First-principles data

crystal  symmetry  system  functional  bulk modulus [GPa]
Cd₄TeSSe₂  P3m1  1:1 superlattice  PET-OMat-S (machine-learned potential)  43
NbZrTaN₃  P3m1  -  PET-OMat-S (machine-learned potential)  282
SnTiSe₄  I-4  1:1 superlattice  SevenNet-l3i5 (machine-learned potential)  11
AuNaO  Cmme  -  PBEsol  48
Al₁₀WNb  P312  1:1 superlattice  PET-MAD-S 1.6 (machine-learned potential)  111
TaZrSi₂  Pmn2₁  -  PET-MAD-S 1.6 (machine-learned potential)  166
Cd₄S₂TeSe  P-4m2  1:1 superlattice  PBEsol  53
PdNiCo₂Fe₂  P3m1  1:1 superlattice  PET-OMat-S (machine-learned potential)  113